{"compound": "InCuO", "space_group": "Cmme", "method": "revTPSS", "average DOS within approximately ±0.4 eV of the Fermi level [states/eV per atom]": 0.165}
{"compound": "ordered SrS₀.₂₅Se₀.₇₅", "space_group": "R-3m, rhombohedral", "method": "PET-OMat-S (machine-learned potential)", "mean atomic volume [Å3/atom]": 30.4}
{"compound": "Ga₄PAsSb₂", "space_group": "P3m1, trigonal", "method": "PBEsol", "remark": "without LO-TO splitting", "highest Γ-point phonon frequency [cm^-1]": 346}
{"compound": "HfMoTe₄", "system": "2D sheet, strained -0.8% along both in-plane axes", "method": "PW91", "calculated E_g [eV]": 0.00}
{"compound": "Fe₃Sn₂", "space_group": "R-3m, rhombohedral", "method": "PBEsol", "mean atomic volume [Å3/atom]": 15.5}
{"compound": "hexagonal InGaO3", "space_group": "P63/mmc", "system": "at 1.5 GPa", "method": "PBEsol", "electron band mass [m₀]": 0.19}
{"compound": "Li₂HgGa₂As", "space_group": "P3m1, trigonal", "method": "PBEsol", "enthalpy of formation [eV/atom]": -0.29}
{"compound": "Co2Ni2SnGe", "space_group": "P3m1", "system": "at 5 GPa", "method": "PET-MAD-S 1.6 (machine-learned potential)", "mean atomic volume [Å3/atom]": 12.0}